{"formula": "amorphous SiO2 on an amorphous InGaZnO4 substrate (structural model 2)", "case": "In atom (bonded to 6 O at 2.01 to 2.48 Å; 1.6 Å from the defect's centre; 2.5 Å into the amorphous InGaZnO4 from the interface) at a Ga vacancy with added H (charge 0; 1.3 Å into the amorphous InGaZnO4 from the interface) in a stack", "xc": "HSE06 ΔSCF", "remark": "atoms' shifts narrowly missed their lab check; one small model of the interface; includes a wider rearrangement of the stack; atoms move off their sites", "In 3d binding energy shift relative to the average inside the defect-free amorphous InGaZnO4 [eV]": 0.32}
{"formula": "NiCl2(10-14) with one added NiCl2 unit", "case": "reaction Ni* + 2 Cl* + HNMe2(g) → NiCl(NMe2)(g) + HCl(g) at the added Ni atom (originally bonded to 4 Cl), 1.44 nm² cell", "xc": "ωB97M-V//r²SCAN+rVV10", "remark": "r2SCAN+rVV10 missed its lab check on which materials etch", "overall reaction energy per atom removed [eV]": 2.33}